1. NpInPbBr$_{6}$ (P$\bar{3}$1c, #163): r2SCAN+U field gradient Vzz (Br) -11.5 ×10²¹ V/m², field gradient's asymmetry (Br) 0.45, quadrupole coupling size (Br) 85.6 MHz, highest NQR line (Br) 44.2 MHz
2. Tl$_{3}$K$_{2}$RbBr$_{6}$ (C2/m, #12): r2SCAN+rVV10 field gradient Vzz (Rb) -0.81 ×10²¹ V/m², field gradient's asymmetry (Rb) 0.63, quadrupole coupling size (Rb) 2.62 MHz, highest NQR line (Rb) 1.39 MHz, field gradient Vzz (K) -0.21 ×10²¹ V/m², field gradient's asymmetry (K) 0.39
3. Sn$_{2}$Au$_{2}$Y (P2$_{1}$/m, #11): DFT (r2SCAN) field gradient Vzz (Y) 4.48 ×10²¹ V/m², field gradient's asymmetry (Y) 0.52
4. Tl4La3PuS8 (R-3m): r2SCAN+rVV10 field gradient Vzz (La) 6.05 ×10²¹ V/m², field gradient's asymmetry (La) 0.20, quadrupole coupling size (La) 30.1 MHz, highest NQR line (La) 6.43 MHz
5. Zn$_{2}$Cu$_{2}$Ca (I4/mmm, #139): DFT (r2SCAN) field gradient Vzz (Ca) 0.79 ×10²¹ V/m², field gradient's asymmetry (Ca) 0.00, quadrupole coupling size (Ca) 0.777 MHz, highest NQR line (Ca) 0.166 MHz
6. Au$_{5}$Ca$_{6}$P (Immm, #71): DFT (r2SCAN) field gradient Vzz (P) -0.43 ×10²¹ V/m², field gradient's asymmetry (P) 0.52
7. PtC4N2H16Cl6 (Immm): r2SCAN+rVV10 field gradient Vzz (N) 1.55 ×10²¹ V/m², field gradient's asymmetry (N) 0.97, quadrupole coupling size (N) 0.766 MHz, highest NQR line (N) 0.760 MHz, field gradient Vzz (C) 4.09 ×10²¹ V/m², field gradient's asymmetry (C) 0.03
8. CuIn5Te8 (P-42m): r2SCAN+rVV10 field gradient Vzz (Cu) -0.85 ×10²¹ V/m², field gradient's asymmetry (Cu) 0.00, quadrupole coupling size (Cu) 4.51 MHz, highest NQR line (Cu) 2.26 MHz